Computed values

* reaction Ir(MeCp)(cod)* + O* → Ir(MeCp)* + cyclo[CH(O)CH2CH2CHCHCH2CH2CH]* on Ir(111) precovered with 5.0 O per nm², 1.61 nm² cell, cod: 1,5-cyclooctadiene: optB88-vdW//rev-vdW-DF2 (remark: the same calculation in rev-vdW-DF2 missed its lab check on clean surfaces' barriers; DFT didn't follow the whole path) ETS − EIS, with the reactants adsorbed separately as the initial state 2.16 eV
* the reaction Ru(Me-amd)2(CO)2* + O* → Ru(Me-amd)2(CO)* + CO2* on Ru(0001) precovered with 5.0 O per nm², 1.59 nm² cell, Me-amd: N,N'-dimethylacetamidinate: optB88-vdW//rev-vdW-DF2 (remark: the same calculation in rev-vdW-DF2 missed its lab check on clean surfaces' barriers; the barrier may be far too high, as the path may not begin at the reactant's lowest pose; a lower path, on which other bonds change too, may exist; the barrier may be too low, as DFT didn't follow the whole path; DFT didn't follow the whole path) ETS − EIS, with the reactants adsorbed separately as the initial state 2.67 eV
* elementary reaction Al(CH3)2Cl(ads) + ZrF4(ads) → Al(CH3)2ClF(ads) + ZrF3(ads) on the Al-terminated (110) surface of ZrAl3 (D0_23): r2SCAN+rVV10//rev-vdW-DF2 (remark: the same calculation in rev-vdW-DF2 missed its lab check; only an estimate, as no saddle converged; further bonds break past the saddle) ETS − EIS, with the reactants adsorbed separately as the initial state 1.47 eV
* reaction Rh(acac)(cod)* + H* → Rh(cod)* + Hacac* on Rh(211), Hacac: acetylacetone (enol), acac: acetylacetonate, cod: 1,5-cyclooctadiene: r2SCAN+rVV10//rev-vdW-DF2 (remark: the same calculation in rev-vdW-DF2 missed its lab check; a lower path, on which other bonds change too, may exist; the barrier may be far too high, as the path may not begin at the reactant's lowest pose; only an estimate, as no saddle converged; the slab's lower magnetic state isn't used) ETS − EIS, with the reactants adsorbed separately as the initial state 0.93 eV